{"compound": "K(110) on CeO2(111) (fluorite structure)", "method": "r²SCAN+rVV10 with HSE06 band edges", "n-SBH [eV]": 0.78}
{"compound": "hexagonal Zr3Al3C5 (0001)/hexagonal SrCuAs (0001) stack", "method": "r²SCAN+rVV10", "remark": "this method failed a lab check: work of separation", "ideal work of separation [J/m2]": 1.00}